{"formula": "SnS-type Janus monolayer SnSiTe2 having Si–Te atoms on the top face and Sn–Te atoms on the bottom face", "case": "saddle point of whole-cell coherent switching, frozen lattice", "xc": "r2SCAN+rVV10", "remark": "not checked against measurements", "min. Sn-Te bond length (Sn CN 5) [Å]": 2.86, "max d(Sn-Te) for CN(Sn) = 5 [Å]": 3.26, "min. Si-Te bond length (Si CN 5) [Å]": 2.63, "max d(Si-Te) for CN(Si) = 5 [Å]": 3.48}